| Crystal | Space group | System | Functional | Result |
|---|---|---|---|---|
| LaAsOS2 | P2_1/c, #14 | - | rev-vdW-DF2 | theoretical bandgap energy 1.5 eV |
| CaSiB2O6 | R-3, #148 | - | HSE06 hybrid DFT | theoretical bandgap energy 7.9 eV |
| MgP2 | C2/c | - | r2SCAN meta-GGA | total magnetic moment per atom 0.0 μB per atom |
| GaCu2La2(041) | Cmmm, #65 | - | r2SCAN meta-GGA | surface energy per unit area 0.8 J/m2 |
| VFeTe3 | P2_1/m, #11 | - | r2SCAN+rVV10 | maximum local magnetic moment 3.04 μ_B; spontaneous magnetization 0.00 T; magnitude of the spin polarization at the Fermi level 0.00 % |
| Cu2BaTe2 | Pnma, #62 | - | r2SCAN+rVV10 | crystal density 6.81 g/cc; E_compound − E_competing phases 16 meV per atom; cohesive energy 3.97 eV per atom |
| ScPtCu2 | Pmmn | - | r2SCAN meta-GGA | bulk modulus K 143 GPa |
| Y4Ge3 | I-43d | (332) surface | r2SCAN meta-GGA | surface energy per unit area 1.4 J/m2 |
| InAsS3 | Cmc2_1, #36 | - | the study of doping limits (r2SCAN+rVV10, against HSE06's band edges) | n-type doping limit below the conduction band minimum 0.632 eV; p-type pinning level E_pin − E_VBM 0.26 eV |
| Zr2CaO5 | Cmcm, #63 | - | r2SCAN meta-GGA | formation energy from the elements -3.6 eV per atom |
| Ta3Al5La2Sr6O24(11-20) | R-3m, #166 | - | r2SCAN meta-GGA | semilocal electron affinity χ = E_vac − EC 2.49 eV; ionization potential (semilocal DFT) 6.58 eV |
| ordered Sn0.9375Ge0.0625S2(02-21) | R-3m, #166 | - | r2SCAN meta-GGA | ionisation energy 5.7 eV |